Simulation summary

With DFT-r2SCAN, we obtain for NbPPd in Pnma a calculated band gap of 0.00 eV. Calculations on SrCdP2O7 in P21/c with DFT-r2SCAN yield a calculated band gap of 4.51 eV.